r²SCAN predicts that the (021) face of Lu1 Mg4 Rh4 Sc1 (space group Amm2, no. 38) has a surface energy per unit area of 1.3 J/m².